InGa2N2As [Imm2], +0.75% biaxial strain in the (001) plane by DFT-HSE06 → density of states within about 0.2 eV of the Fermi level 0.071 states/eV per atom, energy relative to the unstrained cell 0.769 meV/atom, mean in-plane stress, positive in tension 1.045 GPa